{"formula": "wurtzite aluminum nitride", "sg": "P63mc, no. 186", "case": "Ge–Li defect pair (Ge(Al)–Li(Al)), charge +1, spin 1, about C1 symmetry, nucleus: Al with 4 N at 1.86 to 1.90 Å, 4.61 Å from the atom with the most spin", "xc": "DD-PBE0 on HSE06 geometries", "remark": "the ground state is unsure; the isotropic part lacks core polarization", "²⁷Al Fermi contact coupling A_iso [MHz]": -13.9, "²⁷Al anisotropic hyperfine constant b (A∥ = a + 2b) [MHz]": 0.61}
{"formula": "corundum (alumina)", "case": "substitutional Cr on the Al site, charge +2, spin 1/2, about C1 symmetry, nucleus: Al with 6 O at 1.84 to 1.95 Å, 3.3 Å from the atom with the most spin", "xc": "r2SCAN on HSE06 geometries", "remark": "the isotropic part lacks core polarization", "²⁷Al Fermi contact coupling A_iso [MHz]": 9.39, "²⁷Al anisotropic hyperfine constant b (A∥ = a + 2b) [MHz]": 1.32}